Simulation summary

Crystal	System	Method	Remark	Result
the aqueous cleavage of the Si-C bond of Si(CH3)(OH)2-CH3 (a cluster model of a low-k organosilicate) by water	3 further explicit waters, in pure water, dissociative path	ωB97M-V/SMD//B3LYP-D4	this method missed its lab check	ΔG of the reactant complex vs. separated reactants (25 °C) 12.0 kJ mol⁻¹; Gibbs energy of the first transition state relative to the separated reactants (Si-C breaks and 3 H transfers, 25 °C) 202.9 kJ/mol; free energy of the bond-cleaved intermediate (no replacement group bound) with respect to the isolated reactants at 25 °C 112.5 kJ mol⁻¹; Gibbs free energy of the product complex relative to the separated reactants at 25 °C -81.7 kJ mol⁻¹
the aqueous cleavage of the Ge-Si bond of GeH2(SiH3)-SiH3 (a cluster model of SiGe) by HF	4 further explicit waters, etchant at 1 mol/L, direct path with no adduct	ωB97M-V/C-PCM//B3LYP-D4	this method missed its lab check	ΔG of the reactant complex vs. separated reactants (25 °C) 35.7 kJ mol⁻¹; Gibbs free energy of the transition state (Ge–F formation, Ge–Si cleavage, 4 H transfers) relative to the separated reactants at 25 °C 182.5 kJ mol⁻¹; Gibbs free energy of the product complex relative to the separated reactants at 25 °C 21.4 kJ mol⁻¹